Calculated properties

According to hybrid DFT (HSE06), Nd at the Cd position (Nd_Cd) in CdCu2GeSeS3 [Cm] (remark: 4f levels left out) has a donor level (+/0) above Ev of 1.40 eV and a donor level (+/0) below Ec of 0.01 eV.

According to DFT (r2SCAN), F on O's site next to Sn on Hf's site in monoclinic HfO2 [P21/c] has a metastable donor level (+/0) above Ev of 3.63 eV and a metastable acceptor level (0/-) above Ev of 3.22 eV.